Calculated properties

- tetragonal RbLiO (P4/nmm): optB86b-vdW net magnetization 0.00 μ_B/atom
- cubic MnFeCo<sub>2</sub> (Fm-3m): r2SCAN enthalpy of formation -0.20 eV/atom
- monoclinic Sr<sub>5</sub>LaV<sub>2</sub>O<sub>7</sub>N<sub>3</sub> (100) surface (P2<sub>1</sub>): r2SCAN (remark: on (100), next to O and Sr) H<sub>2</sub> dissociation barrier starting from the gas-phase molecule at the r2SCAN level 0.02 eV, r²SCAN barrier height ΔE‡ for dissociating adsorbed H<sub>2</sub> 0.15 eV, r²SCAN transition state energy for dissociative chemisorption of H<sub>2</sub> 0.02 eV, dissociative chemisorption energy of H<sub>2</sub> with fragments on neighbouring sites at the r²SCAN level -0.37 eV
- trigonal Rb<sub>4</sub>In<sub>2</sub>SnTa<sub>2</sub>O<sub>12</sub> (P-3m1): r2SCAN enthalpy of formation -2.26 eV/atom
- rhombohedral BiCuO<sub>3</sub> (R3c): r²SCAN+U ρ<sub>calc</sub> 9.05 g/cm3, energy above the lowest-energy combination of other phases 116 meV per atom
- monoclinic HgUO<sub>4</sub> (P2<sub>1</sub>/c): r2SCAN ρ<sub>calc</sub> 9.28 g/cm3, cohesive energy (E<sub>coh</sub>) 5.18 eV/atom
- cubic KNa<sub>2</sub>Sb (Fm-3m): HSE06 theoretical band gap E<sub>g</sub> 1.52 eV; vs measured: band gap 1.0 eV (cubic, AlCu2Mn type, p-type)
- hexagonal CaRh<sub>3</sub>Zn<sub>2</sub> (P6/mmm): PBEsol ρ<sub>calc</sub> 8.04 g/cm3, energy above the lowest-energy combination of other phases 93 meV per atom, Fermi-level density of states 0.95 per eV per atom
- NaCl-type holmium monoselenide: r2SCAN weighted surface energy γ̄ (Wulff shape) 0.48 J/m^2, flatness of the equilibrium crystal shape 1, equilibrium crystal shape (ECS) elongation 1, formation energy of a 5-nanometer particle -1.884 eV/atom
- trigonal GdIn<sub>17</sub>Se<sub>9</sub>S<sub>9</sub> (P3m1): r²SCAN+rVV10 enthalpy of formation -0.59 eV/atom
- tetragonal BaCo<sub>2</sub>Ge<sub>2</sub> (I4/mmm): r2SCAN rigidity modulus 36 GPa, Young's modulus (Y) 90 GPa
- LiPt2Zn (Fm-3m): r2SCAN ρ<sub>calc</sub> 14.39 g/cm3, energy above the lowest-energy combination of other phases 7 meV per atom, cohesive energy (E<sub>coh</sub>) 4.24 eV/atom, Fermi-level density of states 0.28 per eV per atom
- monoclinic K<sub>12</sub>Zn<sub>6</sub>OTe<sub>11</sub> (Cm): r²SCAN+rVV10 enthalpy of formation -1.05 eV/atom
- triclinic Ag<sub>15</sub>Cu<sub>8</sub>Hg(PO<sub>4</sub>)<sub>8</sub> (P1): r2SCAN (remark: the magnetic order is undecided) largest atom-resolved magnetic moment 0.51 μB, J<sub>s</sub> 0.01 T
- orthorhombic PdAl<sub>3</sub> (130) surface (Cmcm): PBEsol surface energy per unit area 1.16 J/m^2
- orthorhombic Ca<sub>3</sub>MgTe<sub>2</sub>Se<sub>2</sub> (Pmm2): r2SCAN net magnetization 0.00 μ_B/atom